Simulation summary

formula	case	theory	remark	result
a free-standing (-111) film of 3 cation layers cut from monoclinic (P21/c) HfO2	with 4 H2O taken up on each face per 44 Å² cell	r²SCAN+rVV10	not checked against measurements	ECoN in cation layer 1 from the surface (mean of both sides) 6.7; ECoN in cation layer 2 from the surface (mean of both sides) 6.8
unsupported (100) thin film of I41/amd anatase TiO2 with a thickness of 8 metal-atom layers	2×1 cell, 2 × (3 O replaced by 2 N) on each face per 72 Å² cell	r²SCAN+rVV10	not checked against measurements	ECoN in cation layer 1 from the surface (mean of both sides) 3.8; ECoN in cation layer 2 from the surface (mean of both sides) 5.2; ECoN in cation layer 3 from the surface (mean of both sides) 5.9; ECoN in cation layer 4 from the surface (mean of both sides) 5.9
unsupported (100) film of bct (P42/mnm) AlN, 6 cation layers thick	2×1 slab with H2O adsorbed on both sides, 2 per 33 Å² on each, indexed to a 5.3 × 5.3 × 3.1 Å cell	r²SCAN+rVV10	not checked against measurements	ECoN in cation layer 1 from the surface (mean of both sides) 3.9; ECoN in cation layer 2 from the surface (mean of both sides) 4.0; ECoN in cation layer 3 from the surface (mean of both sides) 4.0